Calculated properties

HSE06 ΔSCF on r2SCAN+rVV10 geometries predicts that a C atom (in a molecule with no bond to the surface; bonded to 3 H and S) of intact adsorbed MeSO3H on non-crystalline SiO2 carrying 4.1 Si-CH3 terminations per nm² of surface (θ = 0.69 nm⁻²) (remark: its lab check passed, but had no case like this; one small patch, and a learned potential made the glass) has a C 1s BE (vs. E_vac of the adsorbate-free surface, one-point calibration to experiment) of 290.25 eV.
HSE06 on r2SCAN geometries gives a Zn atom (bonded to 4 O; 3.53 Å from the defect) at an O vacancy holding one H (charge -1; as H on metal; the missing O was bonded to 1 In, 1 Ga and 1 Zn; nearest metals Ga at 1.8 Å, Zn at 2.1 Å, In at 2.7 Å, In at 3.0 Å and Zn at 3.0 Å) in a-InGaZnO (In:Ga:Zn = 5:1:6) (remark: such values missed their lab check; a learned potential made the glass; it may ionize in a larger cell; metals trap two of the electrons, and in HSE06 such forms are almost never as stable as charge +1; includes a lasting rearrangement of the glass) a QCC C_Q for Zn-67 of 14.7 MHz.
PBE0-D3(BJ) gives the gas-phase reaction Al(N(CH3)2)Br2 → AlHBr2 + CH3NCH2 (remark: the same calculation in ωB97M-V missed its lab check on main-group barriers; the saddle lies below the separated products) a ΔH‡(298 K), single step of 158.8 kJ/mol and a one-step entropy of activation (298 K, 1 bar) of 5 J/(mol K).
ωB97X-D3(BJ) gives gaseous V(O)H⁻ (quartet, anion of: hydridooxovanadium) a V Hirshfeld charge of -0.20 e, an O Hirshfeld charge of -0.53 e, a H Hirshfeld charge of -0.27 e, a Hirshfeld spin population on the V atom of 3.07, a Hirshfeld spin population on the O atom of -0.10 and a Hirshfeld spin population on the H atom of 0.02.
DFT (r2SCAN) gives a free-standing 1.06 nm diameter [010] nanowire of RhSi (Pnma) (20 atoms per repeat, as Rh10Si10, 300 K, current along the wire, by projection on atomic spheres) (remark: partly reconstructed from the ideal cut; another spin state competes) a fraction of the ballistic conductance carried by undercoordinated atoms of 77.0 %.
DFT (r2SCAN) gives decohesion at a (111) layer of beryllium atoms substituting for aluminum in Al (aluminum) (Fm-3m) (1 Be per 4 primitive in-plane unit cells (planar density 3.63 × 10¹⁴ cm⁻²), electrically neutral cell, fracture plane between layers initially 2.30 Å apart) a traction at a rigid opening displacement of 0.25 Å of 11.9 GPa, a traction at a rigid opening displacement of 0.45 Å of 14.8 GPa, a traction at a rigid opening displacement of 0.51 Å of 14.9 GPa, a traction at a rigid opening displacement of 0.65 Å of 14.3 GPa, a traction at a rigid opening displacement of 0.9 Å of 11.6 GPa and a traction at a rigid opening displacement of 1.4 Å of 6.41 GPa.
PBEsol + Kubo-Greenwood predicts that randomly located silicon vacancy defects (V_Si) in PtSi (platinum silicide) (Pnma) (concentration 6% on the silicon sublattice, 3.0 per 100 sites overall, frozen ions, orientationally averaged) (remark: not checked against measurements; the perfect host distorts too; part may come from the host's own distortion) has a residual (zero-temperature) resistivity of 41.5 μΩ-cm and a specific residual resistivity of the defects ρ0/c of 14 μΩ cm per % of sites.
ωB97M-V//r2SCAN+rVV10 gives the reaction AlMe3 → AlMe2* + Me* (AlMe3 = trimethylaluminium) at a full inhibitor layer of bis(dimethylamino)dimethylsilane (bound by SiMe2(NMe2)2 + H* → SiC4H12N* + C2H7N; 1.8 per nm²) on amorphous Al2O3 with 7.2 OH per 100 Å² of surface (1.11 nm² supercell) (remark: not checked against measurements; from a constrained structure, not a true saddle; one patch of a glass that a learned potential made; the slab has a lower form; the true top may be higher) a transition-state energy relative to the separated reactants of -0.29 eV, a surface reaction barrier starting from the adsorbed state of 1.39 eV and an ETS(inhibited) − ETS(uninhibited), each at its best site of 0.99 eV.
ωB97X-D3(BJ) gives gaseous Ir(allyl)2⁺ (singlet, cation of: bis(allyl)iridium) an Ir Hirshfeld charge of 0.35 e and a Hirshfeld charge on each allyl ligand of 0.33 e.
HSE06 on r2SCAN+rVV10 geometries gives a 3-layer stack of InSe in AbbA CaaC AbbA stacking (bottom-up stacking notation, uppercase anions) (remark: not checked against measurements) an Ev relative to the top-surface vacuum level (maximum at k = 0.13 × ΓM from Γ) of -6.002 eV, a fraction of the VBM probability density in layer 1 from the bottom of 25 %, a fraction of the VBM probability density in layer 2 from the bottom of 49 %, a fraction of the VBM probability density in layer 3 from the bottom of 25 %, an E_CBM(Γ) − E_vac (top side) of -4.370 eV and a fraction of the CBM state localized on layer 1 from the bottom of 30 %.
r2SCAN + a wind-force scattering model gives the migration of a lattice Al atom into a neighboring V_Al site in Al3Zr (zirconium trialuminide) (I4/mmm) (2.93 Å hop from the 4d to the 4e Al sublattice, along (-0.5, 0, 0.12) in crystal coordinates, Al3Zr-type (D0_23) structure) (remark: this method missed its lab check; the scattering model may not suit this case; its sign is often wrong in transition metals) an electron-wind coefficient K = Z*_wind ρ for current along the jump (negative for a push along the electron flow) of -78 μΩ-cm, a wind-force parameter K = Z*w ρ for c-axis current (negative when the electron wind pushes the atom along the electron flow) of -46 μΩ-cm and an electron-wind coefficient K, wind effective charge times resistivity, for current perpendicular to c (negative for a force along the electron flow) of -114 μΩ-cm.
ωB97X-D3(BJ) predicts that the gas-phase adduct of ScBr3 with SiH4 preceding the silylation step that forms Sc(SiH3)Br2 and HBr (calculated as a singlet) has a hydrogen–bromine distance for the bond that the reaction forms of 3.25 angstrom and a H-Br Mayer bond order (bond formed by the reaction) of 0.00.
hybrid DFT (HSE06) predicts that the •Ge≡O3 defect near the GeO2/Ge(001) interface (3.7 Å into the amorphous GeO2 from interface 2, total charge 0, reaction: Ge• + HCl → Ge-Cl + H) (remark: one path at one site in one model; the released atom ends up bonded, not free; an end point may not be fully relaxed; the path dips below its start; not checked against measurements) has an initial-state energy relative to the isolated neutral dangling bond and gas-phase HCl of 0.00 eV.
binary-encounter-Bethe (BEB) theory on Hartree-Fock orbitals with an ωB97M-V threshold gives gaseous SnMe3(OMe) (name: methoxotrimethyltin) (remark: not checked against measurements) a σ_max (total electron-impact ionization) of 16.9 Å² and a position of the maximum in the electron ionisation cross-section of 74 eV.
rev-vdW-DF2//r2SCAN+rVV10 gives the etch step *WO2Cl + *Cl → WO2Cl2(g) (the W is an adatom, and takes Cl from the terrace) on W(110) with a terrace Cl density of 0.9 per nm² (1.13 nm² surface cell) (remark: not checked against measurements) an energy of reaction with the products at infinite separation of 4.71 eV, a reaction energy with the products still adsorbed of 0.75 eV and an E_des of the gaseous product of 3.97 eV.
r2SCAN-D4//ωB97X-D3(BJ) gives the gas-phase ion-pair formation e⁻ + AsH2(OiPr) → AsH(OiPr)⁺ + H⁻ + e⁻ (remark: not checked against measurements) a 0 K thermochemical limit for the reaction of 9.88 eV.